| Crystal | Space group | Functional | a [Å] | Cell length c [Å] | ρ [g cm⁻³] | Average nearest-neighbor distance [Å] |
|---|---|---|---|---|---|---|
| tetragonal Zr3Ni4Sb2As2 | I-42m, No. 121 | r2SCAN | 5.997 | 11.48 | 7.254 | 2.526 |